r2SCAN predicts that Sn5 Te6 in No. 166 has a bulk modulus B$_0$ of 29 GPa.
r2SCAN predicts that D022 TiAl$_3$ has a bulk modulus B$_0$ of 116 GPa. In the lab, TiAl3 (I4/mmm) shows a bulk modulus of 105.6 GPa (tI8, polycrystal, average of single-crystal constants).
r2SCAN gives Cs4Pt3Hg10 in I4/mmm a bulk modulus B$_0$ of 29 GPa.
r2SCAN+U+rVV10 gives O8 Si2 V3 in No. 14 a bulk modulus B$_0$ of 137 GPa.
PBEsol gives La1 Ni4 P3 in No. 123 a bulk modulus B$_0$ of 120 GPa.
r2SCAN+U predicts that Co3 Fe8 O16 Zn1 in No. 1 has a bulk modulus B$_0$ of 190 GPa.
r2SCAN+U gives Bi2 Cu1 Fe1 O6 in No. 14 a bulk modulus B$_0$ of 169 GPa.
r2SCAN gives Ca1 Fe1 O4 in No. 88 a bulk modulus B$_0$ of 88 GPa.
r2SCAN gives Cu2 K1 Nb1 Se4 in No. 40 a bulk modulus B$_0$ of 23 GPa.
r2SCAN gives Au1 Ni1 Sn2 in No. 164 a bulk modulus B$_0$ of 110 GPa.
r2SCAN predicts that B3 Ge1 O7 Rb1 in No. 33 has a bulk modulus B$_0$ of 34 GPa.
r2SCAN+rVV10 gives Mg2Ga2Te2S3 in P-3m1 a bulk modulus B$_0$ of 37 GPa.
r2SCAN gives Ge2 In6 O9 Pt1 in No. 225 a bulk modulus B$_0$ of 140 GPa.
r2SCAN gives Hf1 Zn1 Zr2 in No. 63 a bulk modulus B$_0$ of 104 GPa.
r2SCAN gives Hf3SiO in Cmcm a bulk modulus B$_0$ of 174 GPa.
r2SCAN predicts that As3 K1 Si3 in No. 55 has a bulk modulus B$_0$ of 30 GPa.
r2SCAN gives O12 Te1 W3 in No. 1 a bulk modulus B$_0$ of 64 GPa.
r2SCAN gives ordered ZnSn$_{0.5}$Si$_{0.5}$P$_2$ in No. 82 a bulk modulus B$_0$ of 82 GPa.
r2SCAN+rVV10 predicts that beta-HfMo2O8 in C2/c has a bulk modulus B$_0$ of 111 GPa.
LDA predicts that Ni8 Ru1 in No. 139 has a bulk modulus B$_0$ of 262 GPa.
r2SCAN predicts that O12 Te3 W1 in No. 2 has a bulk modulus B$_0$ of 99 GPa.
r2SCAN gives Ca3RhN3 in P63/m a bulk modulus B$_0$ of 90 GPa.
PBEsol gives inverse perovskite Ti$_3$AlN a bulk modulus B$_0$ of 175 GPa.
r2SCAN predicts that Pd1 Si3 Sr2 in No. 191 has a bulk modulus B$_0$ of 69 GPa.